With B2GP-PLYP-D3(BJ)//ωB97X-D3(BJ), we obtain for gaseous ZrH⁺ (triplet, cation of: zirconium monohydride) (remark: the singlet is spin-contaminated, so the true gap is probably about twice this) a ΔE(triplet → singlet) excluding zero-point energy of 0.16 eV.
Calculations on gaseous ReO2H (name: hydridodioxorhenium) with r2SCAN-D4//ωB97X-D3(BJ) (remark: the singlet is spin-contaminated, so the true gap may differ much; a ground state's spin is unsure) yield a ΔE(triplet → singlet) excluding zero-point energy of 0.08 eV.
With r2SCAN-D4//ωB97X-D3(BJ), we obtain for gaseous WO(NMe2)⁻ (triplet, anion of: (dimethylamido)oxotungsten) (remark: the singlet is spin-contaminated, so the true gap is probably about twice this; a ground state's spin is unsure) a ΔE(triplet → singlet) excluding zero-point energy of -0.02 eV.
With PBE0-D3(BJ)//ωB97X-D3(BJ), we obtain for gaseous CrO2 (name: chromium dioxide) (remark: the singlet is spin-contaminated, so the true gap is probably about twice this) a ΔE(triplet → singlet) excluding zero-point energy of 0.38 eV.
With ωB97M-V//ωB97X-D3(BJ), we obtain for gaseous Rh(C5Me5) (name: (pentamethylcyclopentadienyl)rhodium) (remark: the singlet is spin-contaminated, so the true gap is probably about twice this) a ΔE(triplet → singlet) excluding zero-point energy of 0.23 eV.
Calculations on gaseous SeH⁺ (triplet, cation of: selenium monohydride) with PBE0-D3(BJ)//ωB97X-D3(BJ) (remark: the singlet is spin-contaminated, so the true gap is probably about twice this) yield a ΔE(triplet → singlet) excluding zero-point energy of 0.44 eV.
With r2SCAN-D4//ωB97X-D3(BJ), we obtain for gaseous Ti(C5Me5)(OMe) (name: methoxo(pentamethylcyclopentadienyl)titanium) (remark: the singlet is spin-contaminated, so the true gap is probably about twice this) a ΔE(triplet → singlet) excluding zero-point energy of 0.35 eV.
With r2SCAN-D4//ωB97X-D3(BJ), we obtain for gaseous Ta(NEtMe)2⁺ (triplet, rearranged, cation of: bis(ethylmethylamido)tantalum) (remark: the singlet is spin-contaminated, so the true gap may differ much; a ground state's spin is unsure) a ΔE(triplet → singlet) excluding zero-point energy of 0.12 eV.
Calculations on gaseous WHCl2⁺ (triplet, cation of: dichlorohydridotungsten) with PBE0-D3(BJ)//ωB97X-D3(BJ) (remark: the singlet is spin-contaminated, so the true gap is probably about twice this) yield a ΔE(triplet → singlet) excluding zero-point energy of 0.38 eV.
With B2GP-PLYP-D3(BJ)//ωB97X-D3(BJ), we obtain for gaseous WO(OMe)⁺ (triplet, cation of: methoxooxotungsten) (remark: the singlet is spin-contaminated, so the true gap may differ much; a ground state's spin is unsure) a ΔE(triplet → singlet) excluding zero-point energy of 0.12 eV.
With r2SCAN-D4//ωB97X-D3(BJ), we obtain for gaseous MoCl5(NMe3)⁻ (triplet, anion of: pentachloro(trimethylamine)molybdenum) (remark: the singlet is spin-contaminated, so the true gap is probably about twice this) a ΔE(triplet → singlet) excluding zero-point energy of 0.39 eV.
With B2GP-PLYP-D3(BJ)//ωB97X-D3(BJ), we obtain for gaseous CI⁻ (triplet, anion of: iodomethylidyne radical) (remark: the singlet is spin-contaminated, so the true gap is probably about twice this) a ΔE(triplet → singlet) excluding zero-point energy of 0.41 eV.
Calculations on gaseous Zr(NEtMe)⁻ (triplet, anion of: (ethylmethylamido)zirconium) with r2SCAN-D4//ωB97X-D3(BJ) (remark: the singlet is spin-contaminated, so the true gap is probably about twice this) yield a ΔE(triplet → singlet) excluding zero-point energy of 0.21 eV.
With r2SCAN-D4//ωB97X-D3(BJ), we obtain for gaseous NiI⁺ (triplet, cation of: nickel monoiodide) (remark: the singlet is spin-contaminated, so the true gap is probably about twice this; a ground state's spin is unsure) a ΔE(triplet → singlet) excluding zero-point energy of 0.55 eV.
With r2SCAN-D4//ωB97X-D3(BJ), we obtain for gaseous WO(OH)⁺ (triplet, cation of: hydroxooxotungsten) (remark: the singlet is spin-contaminated, so the true gap is probably about twice this) a ΔE(triplet → singlet) excluding zero-point energy of 0.16 eV.
Calculations on gaseous WHF3 (name: trifluorohydridotungsten) with ωB97M-V//ωB97X-D3(BJ) (remark: the singlet is spin-contaminated, so the true gap is probably about twice this) yield a ΔE(triplet → singlet) excluding zero-point energy of 0.37 eV.
With PBE0-D3(BJ)//ωB97X-D3(BJ), we obtain for gaseous RhFCl⁻ (triplet, anion of: chlorofluororhodium) (remark: the singlet is spin-contaminated, so the true gap is probably about twice this) a ΔE(triplet → singlet) excluding zero-point energy of 0.42 eV.
With PBE0-D3(BJ)//ωB97X-D3(BJ), we obtain for gaseous Ru(OMe)3⁺ (triplet, cation of: trimethoxoruthenium) (remark: the singlet is spin-contaminated, so the true gap may differ much) a ΔE(triplet → singlet) excluding zero-point energy of 0.24 eV.
Calculations on gaseous MoMeCl2⁺ (triplet, cation of: dichloro(methyl)molybdenum) with B2GP-PLYP-D3(BJ)//ωB97X-D3(BJ) (remark: the singlet is spin-contaminated, so the true gap is probably about twice this) yield a ΔE(triplet → singlet) excluding zero-point energy of 0.33 eV.
With ωB97M-V//ωB97X-D3(BJ), we obtain for gaseous TiCl2(NEtMe)⁻ (triplet, anion of: dichloro(ethylmethylamido)titanium) (remark: the singlet is spin-contaminated, so the true gap may differ much) a ΔE(triplet → singlet) excluding zero-point energy of 0.21 eV.
Calculations on gaseous OsF5⁺ (triplet, cation of: osmium pentafluoride) with ωB97M-V//ωB97X-D3(BJ) (remark: the singlet is spin-contaminated, so the true gap is probably about twice this) yield a ΔE(triplet → singlet) excluding zero-point energy of 0.32 eV.
Calculations on gaseous Rh(N2)⁺ (triplet, cation of: (dinitrogen)rhodium) with ωB97M-V//ωB97X-D3(BJ) (remark: the singlet is spin-contaminated, so the true gap is probably about twice this) yield a ΔE(triplet → singlet) excluding zero-point energy of 0.36 eV.
Calculations on gaseous PbBr⁻ (triplet, anion of: lead monobromide) with ωB97M-V//ωB97X-D3(BJ) (remark: the singlet is spin-contaminated, so the true gap is probably about twice this) yield a ΔE(triplet → singlet) excluding zero-point energy of 0.18 eV.
With B2GP-PLYP-D3(BJ)//ωB97X-D3(BJ), we obtain for gaseous W(O)Me⁻ (triplet, anion of: methyloxotungsten) (remark: the singlet is spin-contaminated, so the true gap is probably about twice this) a ΔE(triplet → singlet) excluding zero-point energy of 0.26 eV.